{"formula": "Magnéli phase Ti₉O₁₇", "case": "biaxially strained by +2% in the (010) plane, cell otherwise fixed", "xc": "GFN1-xTB (tight binding)", "electronic DOS in a window of about ±0.4 eV centered on the Fermi energy [states/eV per atom]": 0.939, "E(ε) − E(0) [meV atom⁻¹]": 7.214, "average in-plane stress (tensile positive) [GPa]": 5.665}
{"formula": "Mn₃Mg₃Se₂Te₄", "sg": "P3m1", "xc": "HSE06", "mean atomic volume [A^3/atom]": 30.8}